Computed values

1. tetragonal Tl₂CdGeO₄ (No. 82): DFT (PBEsol) (remark: without LO-TO splitting) maximum zone-center phonon frequency (no LO-TO splitting) 718 cm⁻¹
2. trigonal Ba₃SrNb₂O₉ (No. 164), +6.75% shear strain between [0001] and [11-20]: DFT (PBEsol) (remark: doubtful) effective mass of electrons 0.77 m_e
3. orthorhombic MnNi₅Cu₆ (No. 71), at 3 GPa: r2SCAN meta-GGA density of states within about 0.4 eV of the Fermi energy 0.838 states/eV per atom, spin polarization P close to the Fermi level -43.00 %, max. atomic spin moment ms 3.821 Bohr magnetons
4. tetragonal CaCoCuSi₂ (No. 119): PBEsol+DMFT maximum PM-phase persistent d-shell moment 0.329 Bohr magnetons, largest instantaneous d-shell moment m_inst 1.392 Bohr magnetons, quasiparticle mass renormalisation 1.397